DFT results

r²SCAN run on LiSiC2 (space group P-3m1) finished: computed smallest direct band-gap energy Eg,dir = 2.02 eV